crystal & space group & system & theory & remark & result & expt. \\
\hline
Ca$_{3}$LiTlO$_{4}$ & Cm & - & r2SCAN meta-GGA & - & theoretical smallest direct gap 2.832 eV & - \\
InCa$_{2}$PN$_{4}$ & Pmn2$_{1}$ & - & HSE06 hybrid DFT & - & theoretical smallest direct gap 2.119 eV; hole mass (harmonic mean over directions) 2.037 m_e & - \\
B1 strontium monoselenide & - & -2.4% biaxial strain in the (001) plane & HSE06 hybrid DFT & - & theoretical smallest direct gap 3.624 eV & unstrained SrSe (NaCl type, Fm-3m): smallest direct gap = 4.47 eV (single crystal, 2 K, direct gap at X point) \\
chalcopyrite cadmium germanium diarsenide & I$\bar{4}$2d & - & r²SCAN+rVV10 & doubtful: the gap is so narrow that the bands may be crossed or inverted & theoretical smallest direct gap 0.075 eV & band gap = 0.53 eV (chalcopyrite, 298 K) \\
Ag$_{2}$MgGeSSe$_{3}$ & Cm & - & BLYP & doubtful: the gap is so narrow that the bands may be crossed or inverted & theoretical smallest direct gap 0.065 eV & - \\
arsenious sulfide (As$_{2}$S$_{3}$) & C2/m & - & HSE06+D3(BJ) & - & theoretical smallest direct gap 1.586 eV & As2S3 (phase not stated): smallest direct gap = 2.9 eV (single crystal, 10 K, strong direct-transition edge, optical absorption) \\
Ga$_{4}$PAs$_{2}$Bi & Amm2 & - & rMGGAC & - & theoretical smallest direct gap 0.393 eV & - \\
Rb2SeCl6 & Fm-3m & on the lattice of Rb2SnCl6 & HSE06 hybrid DFT & - & theoretical smallest direct gap 3.510 eV & - \\